Relaxed structures from a DFT study of Sn on Si's site near the interface of SiO2 on Si3N4

They can include metastable forms and reference structures, such as a clean host or a free molecule. Learned potentials proposed many of the starting structures, and made any amorphous part.

A periodic cell (H22N162O150Si193Sn, charge -1, net moment 1 μB), relaxed in HSE06:
528
Lattice="11.3 11.3 0 -11.3 11.3 0 0.0291 0.0511 25.4063" pbc="T T T"
Si 1.041 8.035 0.016
O 8.469 8.908 0.093
O -5.007 10.154 0.127
Si -4.438 8.635 0.23
O 6.349 10.207 0.179
O -2.257 5.897 0.332
N 1.833 6.625 0.342
Si 6.917 8.687 0.296
Si -8.08 9.733 0.299
Si 3.217 9.803 0.325
O -0.834 10.624 0.341
N -0.599 7.929 0.445
O 10.554 10.605 0.358
O -2.277 17.209 0.373
N 1.812 17.768 0.359
N -0.556 19.171 0.456
Si -1.687 2.205 0.703
Si -1.663 13.567 0.712
O 5.001 6.03 0.787
N -7.091 8.374 0.799
N 4.231 8.481 0.834
O 5.015 17.224 0.786
N 1.67 9.375 0.9
N 1.695 20.557 0.887
Si 1.12 1.919 0.993
O -0.24 2.859 0.971
O -0.212 14.266 0.957
Si 3.454 3.862 1.094
N -7.523 11.147 1.075
N 3.791 11.21 1.117
Si 1.154 13.339 1.079
Si 6.145 16.1 1.085
Si -5.224 16.16 1.06
N -2.994 3.08 1.313
Si -5.791 10.933 1.269
Si 5.516 10.945 1.314
N -2.996 14.418 1.281
Si 3.489 15.141 1.346
O 2.535 2.545 1.405
Si -1.267 6.632 1.387
Si -1.283 17.926 1.421
N -5.045 12.37 1.588
N 6.271 12.369 1.663
O 2.555 13.859 1.697
N 5.098 14.834 1.747
N -6.25 14.858 1.667
N -4.661 7.978 1.822
Si 1.557 6.16 1.896
N 6.642 8.027 1.874
Si -0.689 11.148 1.902
Si 10.634 11.127 1.925
N 9.25 12.138 1.864
N -2.045 12.2 1.862
N -0.073 5.53 1.977
N -0.086 16.821 2.014
Si 1.534 17.439 1.981
Si -3.544 12.929 2.068
Si 7.782 12.899 2.124
N 2.718 4.941 2.226
N 0.669 12.206 2.235
N 0.703 0.862 2.256
N -4.163 5.293 2.419
Si -6.254 8.436 2.366
Si 5.044 8.477 2.393
N 2.725 16.274 2.355
N -4.209 16.615 2.413
Si 1.313 9.227 2.587
Si 1.316 20.496 2.581
Si -5.818 13.515 2.659
Si -3.239 3.905 2.805
N -6.089 10.077 2.788
N 5.213 10.11 2.842
Si 5.529 13.487 2.756
Si -3.287 15.226 2.778
Si -3.887 6.934 2.94
N -2.136 7.112 2.887
H -1.018 9.069 2.95
N -0.317 9.797 2.874
Si -7.546 11.036 2.865
Si 3.762 11.062 2.903
N -2.148 18.408 2.908
H -1.015 20.336 2.948
N -0.307 21.058 2.878
Si -3.91 18.244 2.955
N 1.487 7.57 3.063
N 1.487 18.848 3.088
Si -0.282 4.623 3.418
N -4.262 13.888 3.384
N 7.089 13.878 3.445
H 3.619 6.948 3.463
N -8.902 10.185 3.515
N 2.39 10.217 3.529
Si -0.326 15.926 3.458
H 3.606 18.244 3.471
N -7.019 12.598 3.581
N 0.92 3.428 3.697
N -1.777 3.858 3.731
N -6.884 7.504 3.681
N 4.408 7.529 3.694
N 4.308 12.605 3.66
N -1.824 15.165 3.721
Si 0.727 1.708 3.822
Si 2.433 4.248 3.75
Si 0.706 13.009 3.842
N 0.873 14.739 3.755
Si 2.378 15.55 3.863
H -1.554 1.889 4.1
H -1.586 13.145 4.073
N -0.817 1.309 4.464
Si -1.625 6.712 4.517
N -0.835 12.603 4.468
Si -1.65 18.015 4.54
N -0.118 5.992 4.628
N -4.466 7.378 4.57
N 6.828 7.382 4.591
N 2.446 5.67 4.658
Si 1.363 6.917 4.681
N 2.415 16.978 4.743
N -0.14 17.302 4.652
Si 1.34 18.224 4.73
N 3.456 3.533 4.941
N -9.332 12.448 4.911
N 1.954 12.458 4.925
N 3.422 14.837 5.017
N -2.848 5.554 5.104
Si -6.049 7.21 5.148
Si -9.401 10.726 5.095
Si 1.894 10.731 5.108
Si -7.768 13.173 5.074
Si 3.519 13.176 5.123
N -2.863 16.853 5.127
Si 5.242 7.216 5.153
H -3.907 13.77 5.187
H 7.432 13.783 5.2
Si -2.243 4.024 5.445
Si -2.277 15.311 5.438
N 0.327 10.42 5.681
N 0.331 21.719 5.673
N -2.024 7.777 5.833
Si -1.015 11.613 5.784
Si 10.29 11.617 5.778
Si 3.307 4.986 5.907
Si -3.502 6.847 5.906
N -3.251 14.005 5.943
Si -3.518 18.146 5.927
N -2.038 19.076 5.854
N 4.862 5.673 6.011
N 8.08 14.022 5.962
Si 3.311 16.301 5.968
N 4.874 16.97 6.016
N 1.876 7.679 6.187
N -8.227 10.143 6.239
N 1.859 19.002 6.219
N 3.064 10.144 6.254
N -2.376 10.681 6.271
N 8.925 10.685 6.27
H -0.444 16.268 6.337
H -0.417 4.986 6.354
H -5.747 10.671 6.418
H 5.549 10.673 6.431
N -6.232 8.274 6.549
N -1.106 4.304 6.648
N 5.064 8.28 6.553
N -1.118 15.57 6.63
N -7.116 12.84 6.662
N 4.175 12.835 6.698
Si -7.94 8.526 6.794
Si 3.354 8.518 6.785
Si -2.001 9.081 6.88
Si -2.008 20.386 6.889
Si -7.02 11.138 6.959
Si 4.275 11.131 6.977
N -0.571 0.847 7.324
N 2.279 5.156 7.331
N -0.573 12.149 7.328
N -4.288 6.554 7.383
Si 0.353 10.64 7.384
N 2.289 16.476 7.382
Si -5.517 16.574 7.42
Si 5.802 16.574 7.421
N -4.305 17.855 7.401
Si 0.355 21.937 7.376
Si -3.833 13.788 7.536
Si 7.478 13.794 7.545
N -5.236 14.846 7.642
N 6.069 14.844 7.649
Si 1.837 6.78 7.712
N -3.601 9.158 7.729
N 7.69 9.165 7.732
Si -3.318 10.892 7.741
Si 7.98 10.897 7.74
Si 1.837 18.098 7.745
Si -4.967 8.132 7.838
Si 6.322 8.137 7.842
N -0.54 9.281 7.947
N -4.502 12.167 7.91
N 6.8 12.175 7.916
N -0.542 20.584 7.949
N -9.667 11.505 8.138
N 1.63 11.509 8.147
Si -6.62 13.846 8.069
Si 4.683 13.85 8.09
Si -1.038 3.794 8.237
Si -1.043 15.089 8.227
N 0.593 3.153 8.272
N 3.164 7.681 8.314
N 0.593 14.457 8.271
N 3.175 18.995 8.327
Si 0.537 1.491 8.408
Si 0.534 12.795 8.413
N -2.365 2.717 8.505
N -2.374 14.014 8.495
Si 1.967 4.064 8.605
Si 1.963 15.365 8.631
N -7.084 10.848 8.689
N 4.215 10.846 8.705
N 4.897 5.538 8.842
N 4.917 16.845 8.842
N 0.591 6.944 8.919
N -8.03 14.383 8.867
N 3.273 14.394 8.887
N 0.593 18.255 8.944
N -2.424 11.16 9.183
N 8.878 11.159 9.181
Si -5.636 11.672 9.225
Si 5.666 11.673 9.233
Si 0.247 8.595 9.286
Si 0.241 19.907 9.296
Si 4.297 7.013 9.429
Si -8.703 10.969 9.424
Si 2.594 10.968 9.432
Si 4.309 18.315 9.433
N -5.671 8.144 9.456
N 5.615 8.146 9.456
N -1.072 4.861 9.58
Si -1.892 12.758 9.571
Si 9.415 12.753 9.571
N -1.073 16.158 9.57
H -6.022 16.283 9.598
H 5.289 16.285 9.599
N -6.203 13.16 9.696
N 5.098 13.159 9.711
N 1.696 9.543 9.859
N 1.693 20.849 9.861
N -0.206 1.261 9.966
N -0.213 12.569 9.97
H -1.907 4.808 10.143
N 1.723 4.838 10.14
H -1.938 16.168 10.088
Si 0.257 5.741 10.185
N 1.709 16.129 10.164
Si 0.249 17.04 10.195
N 6.469 10.647 10.292
N -4.834 10.651 10.292
Si -7.734 13.595 10.4
Si 3.565 13.595 10.415
Si -3.249 11.181 10.671
Si 8.055 11.177 10.669
N -8.887 12.291 10.66
N 2.407 12.293 10.668
Si -5.421 9.137 10.833
Si 5.871 9.135 10.832
N -0.39 8.671 10.879
N -0.391 19.981 10.891
N 3.87 6.489 11.026
H -2.499 7.032 11.037
N -2.858 12.877 10.97
N 8.448 12.872 10.97
N 3.872 17.787 11.026
H -2.494 18.338 11.028
Si 2.933 5.019 11.334
Si 2.931 16.32 11.345
Si 0.658 0.853 11.363
Si 0.649 12.157 11.367
Si 1.175 9.206 11.453
Si 1.18 20.508 11.457
N -7.635 14.769 11.702
N 3.666 14.773 11.713
N -0.124 6.247 11.826
Si -1.322 7.531 11.759
N -0.128 17.55 11.834
Si -1.323 18.835 11.763
O -4.239 8.745 11.913
O 7.053 8.738 11.911
N -6.815 9.161 11.906
N 4.478 9.163 11.904
N -2.591 10.761 12.227
N 8.707 10.753 12.226
Si -7.527 7.629 12.309
Si 3.768 7.63 12.308
N -10.342 10.672 12.268
N 0.945 10.67 12.264
N 2.042 8.011 12.391
N 2.047 19.312 12.392
Si -2.218 12.473 12.482
Si 9.086 12.466 12.481
N -0.507 1.583 12.588
N -0.513 12.891 12.594
O 2.237 5.412 12.764
O 2.24 16.719 12.774
Si 1.158 6.611 12.921
O -5.711 16.024 12.95
O 5.601 16.029 12.944
Si 1.158 17.916 12.926
Si -3.851 9.935 12.996
Si 7.442 9.93 12.99
N -5.203 11.055 13.026
N 6.091 11.053 13.022
N -1.687 8.159 13.313
Si -6.674 10.229 13.304
Si 4.616 10.231 13.301
Si -6.791 14.82 13.254
Si 4.519 14.828 13.257
N -1.698 19.451 13.317
H -1.113 8.97 13.516
O -8.02 11.111 13.504
O 3.267 11.109 13.504
H -1.13 20.265 13.524
O -5.904 13.528 13.588
O 5.4 13.531 13.588
N -6.639 7.047 13.75
O -3.266 12.945 13.657
O 8.034 12.94 13.651
N 4.651 7.046 13.75
Si -9.58 10.74 13.785
Si 1.705 10.74 13.783
Si -5.286 5.958 13.914
O -3.841 6.75 13.885
Si -4.792 12.441 13.945
Si 6.508 12.438 13.941
Si -5.305 17.249 13.926
O -3.856 18.034 13.899
Si 0.113 1.865 14.132
Si 0.111 13.177 14.135
O 1.145 3.094 14.235
O 1.16 14.394 14.216
O 0.84 6.879 14.5
Si -2.883 7.937 14.517
O 0.842 18.188 14.505
Si -2.899 19.227 14.517
O 3.574 3.709 14.613
N -3.725 9.439 14.647
N 7.567 9.432 14.639
O -10.34 11.872 14.609
O 0.943 11.871 14.608
O 3.586 15.021 14.615
O 1.507 9.423 14.666
O 1.526 20.727 14.673
N -6.442 9.539 14.889
N 4.849 9.539 14.884
O -1.074 2.08 15.181
Si -6.776 7.913 15.239
Si 4.515 7.915 15.238
O -1.058 13.424 15.2
O -5.086 5.162 15.322
O -5.13 16.453 15.338
Si 2.226 3.285 15.442
Si 1.527 8.02 15.447
Si 2.231 14.592 15.43
O -4.901 11.828 15.459
O 6.397 11.824 15.453
Si 1.537 19.323 15.453
Si -5.013 10.191 15.629
Si 6.283 10.187 15.615
O 3.045 7.631 15.821
O 3.055 18.927 15.824
O -2.183 7.752 15.958
O -2.201 19.045 15.959
O -5.664 7.393 16.328
O 5.62 7.391 16.331
O -8.895 13.177 16.279
O 2.398 13.179 16.259
O 1.53 4.369 16.48
O 1.536 15.681 16.463
Si -4.96 5.967 16.715
Si -4.991 17.26 16.729
Si -1.08 1.959 16.783
Si -1.066 13.277 16.801
O -0.809 17.085 16.837
O -0.783 5.811 16.863
O 0.82 8.241 16.872
O 0.825 19.542 16.876
O -5.168 9.976 17.241
O 6.139 9.958 17.222
O 8.732 12.822 17.155
O -2.565 12.878 17.175
Si -2.017 18.078 17.239
O 0.075 0.961 17.286
O -3.473 6.107 17.344
Si -1.996 6.8 17.251
O 0.071 12.243 17.275
O -3.493 17.388 17.335
Si 0.198 4.649 17.41
Si -9.62 12.194 17.404
Si 1.678 12.186 17.382
Si 0.211 15.966 17.404
O -0.759 3.365 17.46
O -9.346 10.572 17.507
O 1.968 10.567 17.486
O -0.701 14.655 17.517
O 5.48 16.413 17.738
O -5.849 16.431 17.777
Si 1.228 9.236 18.101
Si 1.21 20.541 18.109
O 4.674 14.086 18.383
Si 7.96 13.06 18.543
O -6.656 14.096 18.453
Si -5.474 10.774 18.629
Si 5.815 10.752 18.604
Si -3.351 13.108 18.557
O 7.27 14.527 18.591
O -4.063 14.561 18.614
O -1.64 7.524 18.669
O -0.192 9.689 18.738
O -4.475 12.005 18.697
O 6.814 11.983 18.694
O 2.254 12.862 18.739
Si 5.8 15.196 18.736
O -1.655 18.796 18.658
O -6.927 11.463 18.809
O 4.366 11.454 18.754
O -9.056 12.856 18.771
Si -5.537 15.218 18.785
O -0.216 20.969 18.75
O 0.56 4.998 18.926
O 0.579 16.384 18.904
Si 3.819 12.933 19.137
O 2.105 8.366 19.178
Si -7.499 12.933 19.203
O 2.094 19.684 19.19
Si -1.309 8.854 19.563
Si -1.345 20.126 19.555
O 9.038 12.746 19.693
O -2.28 12.823 19.719
O -2.728 9.584 19.78
O 8.536 9.558 19.759
O -5.251 9.832 19.933
O 6.008 9.798 19.9
O -5.61 15.914 20.227
O 5.736 15.919 20.17
O 3.834 17.861 20.225
O 3.801 6.544 20.335
Si 0.713 4.935 20.53
Si 2.468 7.471 20.51
Si 0.731 16.262 20.506
Si 2.499 18.765 20.484
O 3.913 13.397 20.678
O 1.839 15.107 20.726
O 1.847 3.819 20.792
Si 7.336 9.809 20.837
O -7.428 13.369 20.755
O 1.249 6.44 20.893
Si -3.919 9.833 20.864
O 1.308 17.733 20.922
O -0.681 8.775 21.067
Si 4.84 16.903 21.086
O -0.74 20.02 21.068
Si 4.822 5.588 21.184
Si -2.345 12.302 21.248
Si 8.902 12.259 21.233
O -0.65 4.488 21.335
O -0.649 15.838 21.296
O -3.637 11.319 21.502
O 7.592 11.302 21.46
Si 3.128 14.533 21.515
Si 3.083 3.188 21.619
O 10.151 11.311 21.617
O -1.063 11.388 21.579
O 2.789 8.509 21.712
O 2.855 19.761 21.719
O -5.499 6.519 21.976
O 5.838 6.482 22.033
O -4.016 8.684 22.002
O 7.252 8.684 21.988
O -2.347 13.712 22.047
O 8.83 13.694 21.985
O 3.996 15.828 21.961
O 3.988 4.479 22.056
Si -0.455 10.002 22.144
Si -0.509 21.234 22.155
Si -1.296 3.439 22.449
O 1.112 10.343 22.372
O 1.073 21.544 22.36
Si -1.267 14.854 22.476
O -0.136 2.369 22.799
O 2.651 13.755 22.821
Si -4.47 7.375 22.875
Si 6.828 7.404 22.92
O -8.763 13.693 22.887
Si 2.174 9.277 22.988
O -0.02 13.989 23.01
Si 2.16 20.508 22.964
O -3.203 6.438 23.266
O -3.169 17.8 23.285
O -1.197 9.536 23.495
O -1.182 20.749 23.536
Si 1.17 2.584 23.726
O -1.984 4.241 23.687
Si 1.402 14.239 23.693
O -1.977 15.629 23.706
O 1.207 8.277 23.819
O 1.461 15.916 23.76
O 1.272 19.439 23.802
O 3.826 6.953 23.878
O 3.681 17.837 24.011
Sn 2.328 5.564 24.055
O -8.1 9.831 24.052
O 3.195 9.928 24.078
O 0.961 4.062 24.29
Si -2.941 5.318 24.429
N -5.18 7.778 24.382
Si -2.968 16.679 24.45
N 6.223 7.841 24.452
Si 2.549 16.798 24.595
H 9.482 13.067 24.743
H -1.741 13.117 24.751
O 1.237 1.431 24.879
O 1.501 13.194 24.926
O 3.546 4.265 24.968
O -4.359 4.748 25.028
O -4.383 16.102 25.022
Si -6.584 7.162 25.131
Si 4.733 7.286 25.132
Si -1.359 9.307 25.084
Si -1.303 20.592 25.137
O 3.361 15.534 25.202
O -2.877 8.903 25.315
Si 1.09 19.284 25.396
